Computed values

At the HSE03 level, In₄NP₂Sb in P4̄m2 shows an elastic Debye temperature θ_D of 273.5 K.